Calculations on Mg on Hf's site next to S on O's site in monoclinic HfO2 (space group P21/c) (charge 0, on the O site with 3 Hf at 2.04 to 2.14 Å, atom: O with 1 S at 1.70 Å, 1 Mg at 2.10 Å and 2 Hf at 2.20 to 2.45 Å, 1.7 Å from the defect) with r²SCAN yield a ground-state Bader charge of O of -1.23 e and a change in O Bader charge relative to the perfect crystal of 0.06 e.